First-principles data

When BaMgB2O5 [P21/c] is calculated with r2SCAN meta-GGA, the rms atomic displacement of barium per Cartesian direction at 298 K is 0.091 Å, the rms atomic displacement of magnesium per Cartesian direction at 298 K is 0.088 Å, the rms atomic displacement of boron per Cartesian direction at 298 K is 0.087 Å and the rms atomic displacement of oxygen per Cartesian direction at 298 K is 0.103 Å.